Simulation summary

Crystal, Symmetry, Case, Theory, Remark, Result
Rb2PdO2, Immm, -, SevenNet-0 (machine-learned potential), -, bulk modulus 43 GPa
Fe5Co3PdNi, P4mm, -, SevenNet-l3i5 (machine-learned potential), -, formation energy -0.11 eV/atom
LiLa2FeO6, R-3, "platinum substitutional on lithium (Pt_Li), 1 in 4", r²SCAN, not the ground state, net spin moment of the cell 15 μB; largest spin moment on one atom 3.192 μB
Ti3Ta2NbRu6, I4/mmm, "neutral Ta vacancy, 24-atom cell, from the pure elements", HSE, doubtful: it includes the strain energy of another functional's geometry, formation energy 1.50 eV
ordered Mg0.75Cd0.25Se, P-43m, -, HSE, -, calculated widest gap near the Fermi level 2.975 eV; calculated gap between filled and empty levels 2.975 eV
CdAl4P4Se, R3m, "neutral phosphorus vacancy (V_P) (site 2 of 4), 40-atom cell, from the pure elements", r²SCAN, -, formation energy 4.56 eV
Sc9ZrIn2, P4/mmm, "Hf substituting for Sc (site 2 of 4), 5.56% Hf", r²SCAN, -, density of states within about 0.4 eV of the Fermi level 1.243 states/eV per atom
Sc2Ir3Ga, P-3m1, "(10-10) surface plane, 11.5 Å film", OFR2, -, density of states within about 0.2 eV of the Fermi level 0.496 states/eV per atom
inverse trirutile WV2O6, -, "iridium substitutional on vanadium (Ir_V), 1 in 8", HSE, -, density of states within about 0.4 eV of the Fermi level 0.000 states/eV per atom; net spin moment of the cell 14 μB; largest spin moment on one atom 1.662 μB
Ni3Fe, P4/mmm, "(110) surface, 3.5 Å film", PBEsol+SOC, -, magnetic moment 1.27 μB/atom
TiTaO4, P2/c, "(0 0 1) surface plane, 10.0 Å film", v2-sregTM, -, ionization potential 3.77 eV
InAl2As3, Cmc21, "Se substituting for As (next to 3 Al and 1 In), 16.7% Se", LDA, -, calculated widest gap near the Fermi level 0.771 eV; calculated gap between filled and empty levels 0.000 eV
Y2PdAs2, P63mc, -, r2SCAN+D3(BJ), -, density of states within about 0.2 eV of the Fermi level 0.164 states/eV per atom
Ta2NbMo9, Immm, -, HSE, -, volume 15.9 Å³/atom
Sc2GeSe, R-3m, -, GGA-PBEsol, -, volume 20.1 Å³/atom
NiSnTe4, P2/m, "neutral tin vacancy (V_Sn), 24-atom cell, from the pure elements", MACE-MPA-0 (machine-learned potential), -, formation energy 0.81 eV
SrFeOsO6, P312, -, PBEsol+SOC, doubtful, "largest spin moment on one atom 1.398 μB; largest orbital moment on one atom, in size 0.085 μB; energy of mixing from SrOs2O6 and SrFe2O6 in the P-31m structure -69.06 meV/atom"
aluminum orthovanadate (AlVO4), Cmcm, -, PET-OMat-S (machine-learned potential), -, bulk modulus 105 GPa
TlZnCl3, Cc, "I substituting for Cl (site 2 of 3), 1 in 18", HSE, -, calculated widest gap near the Fermi level 4.863 eV; calculated gap between filled and empty levels 4.863 eV
Ti2SnN, P63/mmc, "(11-20) surface plane, 4.7 Å film", r2SCAN+SOC, -, work function 3.43 eV
Nb3S, C2, "tantalum substitutional on niobium (Ta_Nb) (4-fold site), 1 in 24", PET-MAD-S 1.6 (machine-learned potential), -, substitution energy 0.42 eV
La2Ir4GaAs3, P-4m2, "neutral As vacancy (5-fold site), 30-atom cell", r²SCAN, -, density of states within about 0.4 eV of the Fermi level 0.467 states/eV per atom
ordered Al0.625Ga0.375Sb0.5As0.5, Cm, -, SevenNet-l3i5+D3(BJ) (machine-learned potential), -, formation energy -0.07 eV/atom
TaMoSi, Ima2, -, r²SCAN, -, lattice constant a 5.009 Å; lattice constant b 6.047 Å; lattice constant c 6.039 Å; density 11.08 g/cm³; mean distance to the nearest neighbour 2.558 Å; shortest distance between two atoms 2.504 Å